First-principles data

Co₃V (P6₃/mmc, no. 194) / HSEsol / spin contribution to the V magnetic moment 2.14 μ_B / spin contribution to the Co magnetic moment 1.95 μ_B